First-principles data

A surface Hf atom (bonded to 3 O and 3 F, and to P of the adsorbate; 2.7 Å below the adsorbate-free surface's top heavy atom) beside intact adsorbed PH3 on amorphous HfO$_{2}$ with 6.7 F atoms/nm² (coverage 0.84 per nm²) was studied in r2SCAN ΔSCF on r2SCAN+rVV10 geometries (remark: its lab check passed, but had no case like this; one small patch, and a learned potential made the glass; the surface is metastable, as it has a lower form; its calibration, in a metal, may not carry over; a bond of the surface opens; less sure for a transition metal in a compound), where its core-level Hf 4f7/2 binding energy (from the vacuum level of the adsorbate-free surface, calibrated to one measured line) equals 22.47 eV.